First-principles data

tetragonal TiSrO₃ (I4/mcm), point defect V_Sr, charge -1, spin 1/2, about C1 symmetry, nucleus: Sr with 12 O at 2.62 to 2.87 Å, 2.72 Å from the atom with the most spin
functional: DD-PBE0 on HSE06 geometries
remark: this charge is never the stable one; some of the distortion may be the host's own
⁸⁷Sr quadrupolar coupling constant CQ: 5.60 MHz
N↑ − N↓ in the atom's Voronoi cell: -0.004 electrons